Computed values

Compound & Space group & Case & Theory & Remark & Result \\
\hline
Cd2ZnS2Se & Imm2 & (010) surface plane, d_slab = 6.1 Å & PBEsol+D3(BJ) & - & ionization energy 5.6 eV \\
ordered Si0.5Sn0.5 & P3m1 & Sn-site Bi (next to 3 Si and 1 Sn), 1-in-12 replacement & revPBE & - & density of states within about 0.4 eV of the Fermi level 0.239 states/eV per atom \\
TaWMo2S8 & Pmm2 & neutral vacant Mo site (site 2 of 2), 24-atom host supercell & PBE+D3(BJ) & - & density of states within about 0.4 eV of the Fermi level 0.589 states/eV per atom \\
ordered Ge0.5Si0.5O2 & P21/c & - & PW91 & doubtful: it includes the strain energy of another functional's geometry & energy of formation -2.0 eV/atom \\